DFT results

compound; symmetry; case; functional; result; experiment
theta-alumina (100); -; 11.5 Å film; DFT-PBE; calculated E_g (direct) 4.489 eV; bulk Al2O3 (α, R-3c): band gap 8.7 eV (single crystal)
ordered In0.5Al1.5O3; Cm; -; PBE+D3(BJ); conduction-band effective mass 0.33 m0; -